First-principles data

| Compound | Symmetry | Theory | Volume [Å³ per atom] |
|---|---|---|---|
| rhombohedral Y2Fe3Al | R-3m | DFT (r2SCAN) | 17 |